DFT results

With scalar-relativistic MP2, we obtain for a single gas-phase pair of neutral Ga and Ta atoms (head-on approach along the lowest potential curve found, at the stated c.m. energy) (remark: not checked against measurements; lacks spin-orbit coupling, which matters here; less sure, as one determinant describes the pair poorly) a minimum approach distance at an energy of 1 eV of 1.928 Å, a minimum approach distance at an energy of 3 eV of 1.837 Å and a minimum approach distance at an energy of 10 eV of 1.616 Å.